formula	symmetry	case	theory	remark	result
nickel monoaluminide (NiAl)	Pm-3m	silicon–oxygen pair, where silicon replaces aluminum and oxygen is displaced from the center of a vacant nickel site,, CsCl-type, supercell with 108 lattice sites	RPBE on rescaled r²SCAN geometries	not checked against measurements; may include binding to the vacancy beside O; only an order of magnitude, with no vibrational entropy	log₁₀ K_eq for the pairing reaction X + Y ⇌ XY at 100 °C (dilute limit, concentrations normalized per host atom) 1.9; log₁₀ K_eq for the pairing reaction X + Y ⇌ XY at 400 °C (dilute limit, concentrations normalized per host atom) 1.7
GaN(10-10) with 4.1 × 10¹⁴ HF cm⁻² adsorbed, terminated by one F on each top Ga and one H on each top N	-	0.99 nm^2 surface supercell	r²SCAN+rVV10	a rebuilt layer, which a real surface needn't reach; from a provisional projection	initial mean ICOHP of intact N–Ga backbonds, surface N later bonded to 1 added H -5.73 eV; final-state average ICOHP of the unbroken back bonds to Ga of surface N atoms having 1 added H neighbours -5.57 eV
adsorbed iron cluster of 6 atoms on single-layer MoTe2	-	prior to any reaction with the substrate	GGA-PBEsol	the same calculation in r2SCAN+rVV10 missed its lab check; a larger cell may hold a lower, longer shape; the flat form isn't level	ΔE(upright or heaped − flat-lying) -0.71 eV
amorphous gallium-zinc oxide (2:1 Ga:Zn)	-	Ga atom (bonded to 4 O; 3.48 Å from the defect) at an O vacancy (charge +2; the missing O was bonded to 2 Ga and 2 Zn; nearest metals Ga at 2.1 Å, Zn at 2.2 Å, Ga at 2.4 Å, Ga at 3.5 Å and Zn at 3.5 Å)	r²SCAN	not checked against measurements; a learned potential made the glass; includes a lasting rearrangement of the glass; without the cell's charged background, about 0.2 eV higher per unit of positive charge; with the core hole its sign may differ	initial-state Ga 1s core-level binding energy shift relative to the Ga average in the defect-free film 0.13 eV; change in the atom's initial-state Ga 1s binding energy on introducing the defect 0.35 eV
HfO2:La,P (6.25 and 6.25 cat%, respectively) in the monoclinic P21/c phase	-	zero pressure, one Hf28La2P2O64 SQS	r²SCAN	not checked against measurements	one third of the trace of the optical dielectric tensor 4.39
gas-phase SeH⁺ production via e⁻ + SeH(NiPr2) → SeH⁺ + NiPr2 + 2e⁻	-	-	ωB97M-V//ωB97X-D3(BJ)	not checked against measurements	0 K thermochemical limit for the reaction 11.67 eV
gas-phase dissociative ionization e⁻ + Mg(SiMe3)Cl → Mg(SiMe3)⁺ + Cl + 2 e⁻	-	-	r²SCAN-D4//ωB97X-D3(BJ)	not checked against measurements	0 K thermochemical limit for the reaction 10.70 eV
splitting of surface-bound N2H4 into 2 surface-bound NH2 fragments on the (0001) face of ruthenium already carrying 5.9 CH3 per square nanometer	-	cell cross-section 1.02 nm^2	rev-vdW-DF2	not checked against measurements	ΔE_rxn (species adsorbed separately) -1.62 eV